Within PET-OMat-S (machine-learned potential), a nanosheet of SnGeSe3S is found to have an E_mix (reference: SnGeSe4 and SnGeS4 sheets of the same type) of 1.402 meV atom⁻¹.
A nanosheet of SnGeSe2S2 was studied in PBEsol, where its E_mix (reference: SnGeSe4 and SnGeS4 sheets of the same type) equals -2.558 meV atom⁻¹.